Within rev-vdW-DF2, (CH3)2NNH2* → CH3N(CH2)NH2* + H* on Ru(0001) at a p-cymene precoverage of 0.6 nm⁻² (1.59 nm² cell, cymene: p-cymene) (remark: this method missed its lab check on clean surfaces' barriers; any barrier to entering the layer is left out) is found to have a TS energy vs. gas-phase reactant of -0.91 eV. Within r2SCAN+rVV10//rev-vdW-DF2, the reaction Rh(EtCp)(cod)* → Rh(cyclo[CH2CH2CHCHCH2CHCHCH])(EtCp)* + H* on Rh(211) precovered with 1.1 (EtCp) per nm² (1.78 nm² cell, cod: 1,5-cyclooctadiene) (remark: the same calculation in rev-vdW-DF2 missed its lab check on clean surfaces' barriers; the slab's lower magnetic state isn't used) is found to have a TS energy vs. gas-phase reactant of -2.43 eV and an ETS(covered) − ETS(clean), both relative to the gas phase of 0.93 eV. Within optB88-vdW//rev-vdW-DF2, Mo(C6H6)2* → Mo(C6H6)* + C6H6* on Mo(321) (remark: the same calculation in rev-vdW-DF2 missed its lab check; close to its periodic image, so may depend on the cell's size; the barrier may be too low, as DFT didn't follow the whole path; DFT didn't follow the whole path; an earlier saddle may be higher) is found to have a TS energy vs. gas-phase reactant of -4.90 eV. Within r2SCAN+rVV10//rev-vdW-DF2, HCOOH* dissociation to HCOO* and H* on the Ir(211) surface with 1.6 preadsorbed EtCp ligands per nm² (1.82 nm² of surface per periodic cell) (remark: the same calculation in rev-vdW-DF2 missed its lab check on clean surfaces' barriers; any barrier to entering the layer is left out) is found to have a TS energy vs. gas-phase reactant of -1.18 eV.